Computed values

1. amorphous InGaZnO$_{4}$ cooled from the melt at 270 K/ps, Zn atom (bonded to 4 O; 3.41 Å from the defect) at an O vacancy holding one H (charge +1; as H on metal; the missing O was bonded to 1 In and 2 Zn; nearest metals Zn at 1.8 Å, In at 2.2 Å, Zn at 2.3 Å, In at 2.8 Å and Ga at 3.1 Å): HSE06 on r2SCAN geometries (remark: such values missed their lab check; a learned potential made the glass; includes a lasting rearrangement of the glass) C_Q(⁶⁷Zn) -24.6 MHz
2. a-InGaZnO (In:Ga:Zn = 2:1:1), Zn atom (bonded to 3 O; to 4 O without the defect; 3.80 Å from the defect) at an O vacancy holding two H (charge +2; as one H on metal and a hydroxyl; the missing O was bonded to 2 In and 2 Zn; nearest metals Zn at 1.9 Å, In at 2.2 Å, In at 2.2 Å, Zn at 2.6 Å and Zn at 3.5 Å): HSE06 on r2SCAN geometries (remark: such values missed their lab check; a learned potential made the glass) C_Q(⁶⁷Zn) 52.1 MHz
3. amorphous indium zinc oxide with an atomic In:Zn ratio of 1:3, Zn atom (bonded to 4 O at 1.94 to 2.07 Å), quenched sample no. 3, free of defects: r2SCAN with semicore states (remark: such values missed their lab check; a learned potential made the glass; the sign means little, as η is near 1) C_Q(⁶⁷Zn) 22.3 MHz
4. a-InGaZnO (In:Ga:Zn = 3:1:2), Zn atom (bonded to 4 O; to 5 O without the defect; 3.05 Å from the defect) at an O vacancy holding one H (charge +1; as H on metal; the missing O was bonded to 2 In and 2 Zn; nearest metals Zn at 1.9 Å, In at 2.1 Å, In at 2.9 Å, Zn at 3.1 Å and Ga at 3.1 Å): DFT-r2SCAN (remark: such values missed their lab check; a learned potential made the glass) C_Q(⁶⁷Zn) 32.6 MHz, EFG asymmetry parameter η 0.09
5. a-InGaZnO (In:Ga:Zn = 1:1:4), Zn atom (bonded to 4 O at 1.91 to 2.04 Å) (the lower in coupling of 2 such), quenched sample no. 3, free of defects: LAK on r2SCAN geometries (remark: such values missed their lab check; a learned potential made the glass) C_Q(⁶⁷Zn) 14.7 MHz
6. amorphous indium zinc oxide with an atomic In:Zn ratio of 1:5, Zn atom (bonded to 4 O at 1.93 to 2.05 Å) (the 2nd highest in coupling of 3 such), quenched sample no. 2, free of defects: r2SCAN with semicore states (remark: such values missed their lab check; a learned potential made the glass) C_Q(⁶⁷Zn) 19.5 MHz
7. a-InGaZnO (In:Ga:Zn = 2:2:1), Zn atom (bonded to 4 O at 1.88 to 2.01 Å), quenched sample no. 6, free of defects: r2SCAN with semicore states (remark: such values missed their lab check; a learned potential made the glass) C_Q(⁶⁷Zn) 14.2 MHz
8. amorphous In-Ga-Zn oxide (In:Ga:Zn = 1:3:2), Zn atom (bonded to 4 O; 3.59 Å from the defect) at an O vacancy holding one H (charge -1; as H on metal; the missing O was bonded to 1 In, 1 Ga and 2 Zn; nearest metals Ga at 1.5 Å, Zn at 1.9 Å, Zn at 2.6 Å, In at 2.7 Å and Ga at 3.6 Å): HSE06 on r2SCAN geometries (remark: such values missed their lab check; a learned potential made the glass; it may ionize in a larger cell; metals trap two of the electrons, and in HSE06 such forms are almost never as stable as charge +1) C_Q(⁶⁷Zn) 23.1 MHz